First-principles data

According to rev-vdW-DF2+U, the (100) surface of HoVO4 [I41/amd] (3.6 Å film) (remark: doubtful: it includes the strain energy of another functional's geometry) has a specific surface energy of 0.19 J/m^2.
According to r2SCAN+SOC, the (110) surface of Sr2CaBN3 [P4/mmm] (5.2 Å film) (remark: doubtful: it includes the strain energy of another functional's geometry) has a specific surface energy of 0.58 J/m^2.
At the HSE06 level, the (100) surface of ScPd5Ag2 [I4/mmm] (4.0 Å film) (remark: doubtful: it includes the strain energy of another functional's geometry) shows a specific surface energy of 1.35 J/m^2.
According to r²SCAN, Au2Al(001) surface [Pnma] (4.4 Å thick) has a specific surface energy of 1.15 J/m^2.
At the PET-OMAD-S (machine-learned potential) level, RbBS2(10-11) surface [R-3c] (11.2 Å thick) shows a specific surface energy of 0.14 J/m^2.
According to r2SCAN+D3(BJ)-ATM, ordered Ba2Si0.5Ge0.5(11-20) surface [R-3m] (11.1 Å thick) has a specific surface energy of 0.55 J/m^2.
At the HSE06 level, ordered Na0.5Li0.5O(11-20) surface [P6_3/mmc] (6.6 Å thick) shows a specific surface energy of 0.73 J/m^2.
According to r²SCAN, the (11-20) surface of Ba3SnN [P63/mmc] (15.1 Å film) has a specific surface energy of 0.50 J/m^2.
According to PET-MAD-S 1.6 (machine-learned potential), Nb5Ir4Rh(101) surface [P4/mmm] (8.4 Å thick) has a specific surface energy of 2.98 J/m^2.
At the PBEsol level, SrAuBi2(100) surface [P4/nmm] (7.1 Å thick) shows a specific surface energy of 0.55 J/m^2.
At the LDA level, ZrPd2In(110) surface [P4/mmm] (4.8 Å thick) (remark: doubtful: it includes the strain energy of another functional's geometry) shows a specific surface energy of 1.39 J/m^2.
At the r2SCAN+D4 level, Mg3S2Se(010) surface [Immm] (5.3 Å thick) (remark: doubtful: it includes the strain energy of another functional's geometry) shows a specific surface energy of 0.51 J/m^2.